We ran DFT-r2SCAN on CuZn5 (space group Cm) and found that its modulus of elasticity in shear is 59.5 GPa, its modulus of elasticity in tension is 151 GPa, its lateral contraction ratio ν is 0.27, its crystal density is 8.04 g cm⁻³, its incompressibility K is 107 GPa and its elastic anisotropy index Aᵁ is 0.13. We ran r2SCAN+rVV10 on CsCuZrSe3 (space group Cmcm) and found that its modulus of elasticity in shear is 26.3 GPa, its modulus of elasticity in tension is 64.6 GPa, its lateral contraction ratio ν is 0.23, its crystal density is 5.51 g cm⁻³, its incompressibility K is 37.5 GPa and its elastic anisotropy index Aᵁ is 0.79.